Calculated properties

Compound, Space group, System, Method, Remark, Result
AlCoCuIr, -, "(110) slab, about 8 Å thick, with Ru for the outermost Al", HSE03, -, computed band-gap energy 0.00 eV
Co₂Fe₂Ni(100) surface, I4mm, 6.1 Å film, HSE06 hybrid DFT, "doubtful: the run may have ended in a false, metastable or unconverged electronic or spin state", magnetic moment per atom 2.19 Bohr magnetons per atom
Ba3CaAu, Pm-3m, "neutral Ba interstitial, 35-atom cell", GGA-PBEsol, doubtful: a label or description may not fit the structure that was computed, DOS within ~0.4 eV of E_F 1.302 states/eV per atom
IrRu₃(100) surface, Pmmn, 4.3 Å film, r2SCAN meta-GGA, -, DOS within ~0.2 eV of E_F 1.430 states/eV per atom